Ga₂SiTe (I4̄2d), (1 1 0) surface
functional: r2SCAN meta-GGA
electron affinity Eea calculated with a semilocal XC functional: 3.81 eV
IE (semilocal DFT): 4.92 eV